DFT results

Within r2SCAN, MnFeIr4Ga2 (P4/mmm) is found to have an interband ε2 (0.5 eV) of 14, an interband ε2 (0.75 eV) of 12, an interband ε2 (1 eV) of 17, an interband ε2 (1.25 eV) of 21, an interband ε2 (1.5 eV) of 21 and an interband ε2 (2 eV) of 22. Within r²SCAN+rVV10 shifted to the HSE06 gap, AgP15 (P-1) is found to have a computed onset above band gap of 0.33 eV, an onset of direct absorption at 10 per μm of 2.36 eV, a direct absorption at 589 nm of 8.1 per μm and an efficiency of an ideal solar cell 0.5 μm thick by direct absorption of 19.4 %. BaSrGaSi (Amm2) was studied in r2SCAN, where its interband ε2 (0.5 eV) equals 6.2, its interband ε2 (0.75 eV) equals 7.8, its interband ε2 (1 eV) equals 11, its interband ε2 (1.25 eV) equals 14, its interband ε2 (1.5 eV) equals 13 and its interband ε2 (2 eV) equals 14. Ca8Pt2Sn (C2/m) was studied in r2SCAN, where its field gradient Vzz (Sn) equals 9.01 ×10²¹ V/m² and its field gradient's asymmetry (Sn) equals 0.46. La3Pt4P4 (Immm) was studied in r2SCAN, where its states at the Fermi level equals 0.33 per eV per atom. Within r²SCAN+rVV10, RbSeH·H2O (Cmc2_1) is found to have a distance to the next valence band of 0.32 eV. Within r2SCAN, Y2Ir3Si5 (Ibam) is found to have a colour CIELAB (L*) of 69, a colour CIELAB (a*) of 4, a colour CIELAB (b*) of 0.00 and a colour CIELAB (C*) of 4. Within r²SCAN+rVV10, WMo2Se2S4 (P-6m2) is found to have an electrons per atom (filled shells, S 3p) of 4.3 and a band centre from the valence band top (filled shells, S 3p) of -4.03 eV. Within r2SCAN, Au5Zn4 (P6_3/mcm) is found to have a resistivity times mean free path along worst axis of 14.4 ×10⁻¹⁶ Ω m². K2Cu(SeO3)2 (C2/m) was studied in HSE06, where its computed least direct gap equals 4.13 eV. PdTeI (P4_2/mmc) was studied in r²SCAN+rVV10, where its volume equals 29 Å³ per atom. Within r2SCAN, Nb2Co4Zn3 (C2/m) is found to have a field gradient Vzz (Nb) of 2.25 ×10²¹ V/m², a field gradient's asymmetry (Nb) of 0.43, a quadrupole coupling size (Nb) of 17.4 MHz and a highest NQR line (Nb) of 2.85 MHz. Within r2SCAN, Ag5GaAl2 (Immm) is found to have an electrons per atom (filled shells, Al 3p) of 2.4 and a band centre from the Fermi level (filled shells, Al 3p) of -4.03 eV. CuCo5Se8 (F-43m) was studied in r2SCAN, where its shear modulus equals 43.3 GPa, its Young's modulus equals 113 GPa, its Poisson ratio equals 0.30, its density equals 6.65 g/cm³, its hydrostatic bulk modulus equals 96.4 GPa and its universal anisotropy index equals 0.00. Within r²SCAN+rVV10, C16H17NO4S2 (P-1) is found to have a volume of 9 Å³ per atom. Hf2Co2PdAl5 (P4/mbm) was studied in r2SCAN, where its interband ε2 (3 eV) equals 13 and its interband ε2 (5 eV) equals 9.1.